First-principles data

Task: estimate the PET-OMat-S (machine-learned potential) result for Cu₃Cl₂Br (Immm).
Answer: lowest optical phonon at the zone centre (negative if imaginary) -47.88 cm⁻¹

Q: What does r2SCAN+D3(BJ) give for 1T-TiSe₂ (-2% (0001) biaxial strain)?
A: The lowest optical phonon at the zone centre (negative if imaginary) is 146.2 cm⁻¹.

Task: estimate the PBEsol result for K2NiF4-type Sr₂TiO₄ (+0.75% (100) biaxial strain).
Answer: lowest optical phonon at the zone centre (negative if imaginary) 107.9 cm⁻¹

Task: estimate the PBEsol result for ordered Sn₀.₅Si₀.₅O₂ (C2).
Answer: lowest optical phonon at the zone centre (negative if imaginary) 41.14 cm⁻¹

Q: What does PET-MAD-S 1.6 (machine-learned potential) give for TeMoO₆ (P4mm)?
A: The lowest optical phonon at the zone centre (negative if imaginary) is -130.8 cm⁻¹.

Task: estimate the MACE-MPA-0 (machine-learned potential) result for Fe2CuAl (Pmmm).
Answer: lowest optical phonon at the zone centre (negative if imaginary) 113.8 cm⁻¹

Task: estimate the SevenNet-l3i5 (machine-learned potential) result for ordered MnSe₀.₅Te₀.₅ (P-6m2).
Answer: lowest optical phonon at the zone centre (negative if imaginary) 91.97 cm⁻¹

Q: What does SevenNet-0 (machine-learned potential) give for 2H-AgCoO₂ (P6₃/mmc) (+0.75% (0001) biaxial strain)?
A: The lowest optical phonon at the zone centre (negative if imaginary) is 37.24 cm⁻¹.

Task: estimate the PBE result for half-Heusler LuNiBi (F-43m) (-1.5% biaxial strain in the (001) plane, other dimensions held).
Answer: lowest optical phonon at the zone centre (negative if imaginary) 125.0 cm⁻¹

Q: What does SevenNet-l3i5 (machine-learned potential) give for TiPdSi4 (Amm2)?
A: The lowest optical phonon at the zone centre (negative if imaginary) is -29.56 cm⁻¹.

Q: What does PET-OMat-S (machine-learned potential) give for Sn5Se2Te3 (R-3m)?
A: The lowest optical phonon at the zone centre (negative if imaginary) is -37.66 cm⁻¹.

Task: estimate the MACE-MPA-0 (machine-learned potential) result for MoAg (Cmmm) (-2.4% uniaxial strain along [100]).
Answer: lowest optical phonon at the zone centre (negative if imaginary) 73.66 cm⁻¹